First-principles data

Crystal	Symmetry	Functional	Remark	Result
dilead trioxide	Pnma, #62	hybrid DFT (HSE06)	-	computed min. direct gap 1.23 eV; computed energy gap including spin-orbit interaction 1.11 eV; computed lowest direct bandgap including spin-orbit interaction 1.22 eV
iron(III) phosphate	P6_422, #181	hybrid DFT (HSE06)	-	computed min. direct gap 4.15 eV
MgIn2SnO6	R3, #146	hybrid DFT (HSE06)	-	computed min. direct gap 3.51 eV; computed energy gap including spin-orbit interaction 3.45 eV; computed lowest direct bandgap including spin-orbit interaction 3.51 eV
LaSmCr2O8	I-4m2, #119	r2SCAN+U	4f levels left out	computed min. direct gap 0.46 eV
CoSF	P2/m, #10	hybrid DFT (HSE06)	-	computed min. direct gap 2.41 eV
RbAgSe	P-6m2, #187	hybrid DFT (HSE06)	-	computed min. direct gap 1.13 eV; computed energy gap including spin-orbit interaction 0.98 eV
Rb2K3TeO6	C2/m, #12	hybrid DFT (HSE06)	-	computed min. direct gap 0.72 eV
RhSbSe4	C2/m	hybrid DFT (HSE06)	-	computed min. direct gap 0.94 eV; computed energy gap including spin-orbit interaction 0.58 eV; computed lowest direct bandgap including spin-orbit interaction 0.89 eV
FeBrCl	Cmc21	hybrid DFT (HSE06)	-	computed min. direct gap 3.08 eV
SrY4Si3O13	P6_3, #173	hybrid DFT (HSE06)	-	computed min. direct gap 6.50 eV; computed energy gap including spin-orbit interaction 6.50 eV
C2H6MnO6S	Fddd, #70	hybrid DFT (HSE06)	-	computed min. direct gap 6.48 eV
MnFeAlS4	P4_122, #91	hybrid DFT (HSE06)	-	computed min. direct gap 1.13 eV